r2SCAN+rVV10 predicts that HF-treated TiO₂ anatase (101) (bare before treatment, 5.2 HF/nm² adsorbed) (simulation cell with a 1.16 nm² cross-section parallel to the surface) (remark: from a provisional projection) has a mean F-Ti ICOHP (added F bonded to 1 Ti) of -5.79 eV and a mean F-Ti bond order ICOBI (added F bonded to 1 Ti) of 0.84.